First-principles data

Calculations on the (010) surface of LaY2Ni4Zn2 [C2/m] (4.1 Å film) with r²SCAN yield a work function of 2.6 eV.
With PBEsol, we obtain for a film, in (100) orientation, of Mg<sub>3</sub>Si<sub>2</sub> (around 8 angstroms thick, outermost magnesium swapped out for zinc) a work function of 3.9 eV.